Calculated properties

Calculations on KRb3SeSO6 (P3m1, No. 156) with PBEsol yield a compression modulus of 27 GPa.

Calculations on Y3GaSe2 (Immm, No. 71) with HSE06 yield a formation energy from the elements of -1.63 eV per atom.

Calculations on BaPtS6 (P-1) with PBE0-1/3 yield a theoretical minimum direct energy gap of 3.693 eV.

With EAM (force field), we obtain for CoNiAgAl (Pmm2) a volume of 14.1 Å3/atom.

With HSE03, we obtain for CuAg2C3N3S3 (Cm, No. 8) a theoretical Eg of 3.04 eV.

With r2SCAN0, we obtain for BaInAs (P3m1) a theoretical Eg of 1.59 eV.

With HISS, we obtain for MnHg3Se4 (P-42m) a conduction-band effective mass of 0.09 m0.

With AM05, we obtain for LuScSe2 (R-3m, No. 166) (remark: doubtful: it includes the strain energy of another functional's geometry) a formation energy from the elements of -1.64 eV per atom.

Calculations on MgDyAlPb2 (P3m1, No. 156) with LDA (VWN) yield a theoretical Eg of 0.00 eV.

Calculations on CaMg2S3 (P-3m1, No. 164) with TASK yield a conduction-band effective mass of 0.50 m0.

Calculations on AlPbTe3 (P-31m, No. 162) with SCAN (remark: doubtful: it includes the strain energy of another functional's geometry) yield a formation energy from the elements of -0.15 eV per atom.

Calculations on BaAg2TiF8 (P2/m, No. 10) with r2SCAN+rVV10 yield a theoretical minimum direct energy gap of 2.186 eV.

With HSE06, we obtain for Cs2Li4Br5Cl (I-42m, No. 121) (at 1 GPa) a theoretical Eg of 6.01 eV.

Calculations on In2Ga4AlN7 (Imm2, No. 44) with r²SCAN yield a volume of 12.3 Å3/atom.

Calculations on sphalerite-type CdTe (+0.5% uniaxial strain along [111]) with HSE06 yield a theoretical Eg of 1.51 eV. Measurements on unstrained CdTe (sphalerite, F-43m) find a band gap of 1.5 eV (at Γ).

Calculations on BaZnO2 (P3121, No. 152) (-3.6% uniaxial strain along [0001], other dimensions held) with r2SCAN+SOC yield a theoretical minimum direct energy gap of 3.079 eV.

With PBEsol, we obtain for CaScRh2 (P4/mmm, No. 123) (on the lattice of CaYRh2) a room-temperature resistivity of 4.8 μΩ-cm.

Calculations on ordered CdS0.25Se0.75 (Pmn21, No. 31) (at 1.5 GPa) with Stillinger-Weber (force field) yield a volume of 26.2 Å3/atom.

Calculations on SbAsP6 (R3, No. 146) with r²SCAN yield a frequency of the highest optical mode at Γ in the computed cell of 415.2 1/cm and an alloy formation enthalpy from the R3 parent compounds AsP3 and SbP3 of 8.066 meV atom⁻¹.

With r²SCAN, we obtain for Ba3Mg2ZnCu6 (C2/m) a mean bond length at the Mg site for 6-fold coordination of 2.644 angstrom and a mean bond length at the Zn site for 6-fold coordination of 2.515 angstrom.

With PBEsol, we obtain for Sr2Pb4Te5S (C2/m) (remark: doubtful) a one-third of the trace of the high-frequency dielectric tensor of 15.81 and a mean long-wavelength refractive index of 3.976.

Calculations on Cs3FBr2 (P-3m1, No. 164) with PBEsol yield a C33 of 23.77 GPa, a C44 of 11.36 GPa, a Poisson's ratio (Hill) of 0.327, a longitudinal sound speed in the polycrystalline material of 2.352 km/s, a transverse elastic wave velocity in the polycrystal of 1.193 km/s and a Debye temperature ΘD from the average sound velocity of 117.8 K.

Calculations on Ti2VMoN4 (P-6m2, No. 187) with OFR2 yield a DOS within ~0.2 eV of EF of 0.538 states/eV per atom.

With PBEsol, we obtain for LaAg4Ga2 (I4/mmm, No. 139) a C33 of 168.2 GPa, a C44 of 23.30 GPa, a Poisson's ratio (Hill) of 0.364, a longitudinal sound speed in the polycrystalline material of 3.769 km/s, a transverse elastic wave velocity in the polycrystal of 1.745 km/s and a Debye temperature ΘD from the average sound velocity of 220.0 K.